Simulation summary

[AM05] rhombohedral ordered Sn2.5Si0.5N4 in #166: average volume per atom = 12.4 Å^3/atom